Q: What does DFT-r2SCAN give for Ni6Co3S8 (Imm2)?
A: The PDOS(E_F) of nickel 3d orbitals per eV per atom of Ni is 0.77, the PDOS(E_F) of cobalt 3d orbitals per eV per atom of Co is 0.77 and the PDOS(E_F) of sulfur 3p orbitals per eV per atom of S is 0.40.

Q: What does DFT-r2SCAN give for Fr2KYbF6 (Fm-3m)?
A: The formation enthalpy is -3.45 eV/atom.

Q: What does r²SCAN+rVV10 give for C11H12O5 (P1)?
A: The hull distance is 171 meV per atom, the cohesion energy is 4.96 eV/atom and the D_calc is 1.57 g/cm³.

Q: What does DFT-r2SCAN give for Ce3Cd2As6 (P-1)?
A: The minimum Cd–As interatomic distance is 2.63 angstrom, the As–As nearest-neighbor distance is 2.66 angstrom and the minimum Ce–As interatomic distance is 3.05 angstrom.

Q: What does DFT-r2SCAN give for Sc2Co2In (Immm)?
A: The maximum ρλ over the transport axes is 33.3 ×10⁻¹⁶ Ω m².

Q: What does DFT-r2SCAN give for Pr2Pd2Cd (P4/mbm)?
A: The average Bader volume per Pr atom is 21.4 Å^3, the average Bader volume per Pd atom is 25.1 Å^3 and the average Bader volume per Cd atom is 27.5 Å^3.

Task: estimate the DFT-r2SCAN result for La6Mg23Te (Fm-3m) (remark: metallic, and in good metals electrons carry most of the heat).
Answer: bulk modulus divided by modulus of rigidity 1.64, speed of longitudinal sound waves 4.78 km/s, shear sound velocity 2.77 km/s, Debye-averaged speed of sound 3.07 km/s, Debye temperature 307 K and glass limit of κ_lat 0.65 W m⁻¹ K⁻¹

Task: estimate the DFT-r2SCAN result for Ba2PbTeO6 (C2/m).
Answer: hull distance 0.0 meV per atom, cohesion energy 4.73 eV/atom, D_calc 7.21 g/cm³ and ΔE_f with SOC -2.067 eV/atom

Q: What does DFT-r2SCAN give for CaLaB12 (P4/mmm)?
A: The DOS at E_F is 0.077 per eV per atom.

Q: What does DFT-r2SCAN give for Sr2Pd3GaSi4 (P-4m2)?
A: The reflectivity (450 nm) is 50 %, the reflectivity (550 nm) is 50 %, the reflectivity (633 nm) is 54 % and the reflectivity (650 nm) is 55 %.

Task: estimate the DFT-r2SCAN result for CaNi2P2 (P4/nmm).
Answer: imaginary dielectric function ε_2 (interband only) at 0.5 eV 52, imaginary dielectric function ε_2 (interband only) at 0.75 eV 38, imaginary dielectric function ε_2 (interband only) at 1 eV 32, imaginary dielectric function ε_2 (interband only) at 1.25 eV 20, imaginary dielectric function ε_2 (interband only) at 1.5 eV 17 and imaginary dielectric function ε_2 (interband only) at 2 eV 10

Q: What does r²SCAN+U give for MnCr2IrO8 (Cmmm)?
A: The DOS(E_F) (with SOC) is 0.27 per eV per atom.

Task: estimate the DFT-r2SCAN result for CsPrP4O12 (P2_1).
Answer: compression modulus 49 GPa

Task: estimate the r²SCAN+rVV10 result for FrYbCuS3 (Cmcm).
Answer: DOS(E_F) (with SOC) 0.62 per eV per atom

Q: What does r²SCAN+rVV10 give for C2H14N2Nd2O16S4 (P2_1/c)?
A: The m_e* is 2.50 m_0.

Q: What does r²SCAN+rVV10 give for MoO3 (Pc)?
A: The VB1–VB2 splitting is 0.03 eV.

Task: estimate the DFT-r2SCAN result for Sc2PdPtGa4 (Amm2).
Answer: second-order elastic constant C11 158 GPa, second-order elastic constant C12 114 GPa, second-order elastic constant C13 78.1 GPa, second-order elastic constant C22 210 GPa, second-order elastic constant C23 80.9 GPa and second-order elastic constant C33 218 GPa

Q: What does r²SCAN+rVV10 give for La4Bi2Sb (I-42d)?
A: The average Bader charge of La is 1.29 e, the average Bader charge of Bi is -1.68 e and the average Bader charge of Sb is -1.80 e.

Q: What does r²SCAN + SOC give for I3Cl (Cmc2_1)?
A: The valence-band spin splitting is 5 meV, the valence-band spin-splitting coefficient α is 0.10 eV Å and the energy separation of the spin-split conduction bands is 4 meV.

When Sc2S3 (Fddd) is measured, the band gap is 2.8 eV.
Q: What does GW (G₀W₀@r²SCAN) give for Sc2S3 (P-1)?
A: The calculated smallest valence-to-conduction band separation at the same k-point is 3.27 eV, the quasiparticle weight at the valence band maximum is 0.76 and the quasiparticle residue at the bottom of the conduction band is 0.75.

Q: What does DFT-r2SCAN give for Sr2Hf3O8 (C2/m)?
A: The second-order elastic constant C11 is 162 GPa, the second-order elastic constant C12 is 60.8 GPa, the second-order elastic constant C13 is 79.8 GPa, the second-order elastic constant C22 is 240 GPa, the second-order elastic constant C23 is 106 GPa and the second-order elastic constant C33 is 209 GPa.

Q: What does r²SCAN+U+rVV10 give for Cs3TlMn2Br8 (P-3m1)?
A: The formation enthalpy is -1.52 eV/atom.

Task: estimate the DFT-r2SCAN result for PbMg3(CO3)4 (R32).
Answer: hull distance 13 meV per atom, cohesion energy 5.64 eV/atom, D_calc 4.09 g/cm³ and ΔE_f with SOC -2.002 eV/atom

Task: estimate the DFT-r2SCAN result for TiMnRh2 (Fm-3m).
Answer: unscreened plasma frequency 3.20 eV, rms Fermi velocity ⟨v_F²⟩^(1/2) 4.36 ×10⁵ m/s, ρ_0 × λ 22.7 ×10⁻¹⁶ Ω m² and spin polarization of the current 43 %